formula  space group  method  result
Ba3Al2Si4  C2/m  r2SCAN  elastic constant (C11) 74.2 GPa; elastic constant (C12) 39.7 GPa; elastic constant (C13) 21.0 GPa; elastic constant (C22) 108 GPa; elastic constant (C23) 14.8 GPa; elastic constant (C33) 120 GPa
MgInSn3  Ama2  r2SCAN  shear modulus 11.5 GPa; Young's modulus 31.4 GPa; Poisson ratio 0.37; density 5.69 g/cm³; hydrostatic bulk modulus 38.5 GPa; universal anisotropy index 1.4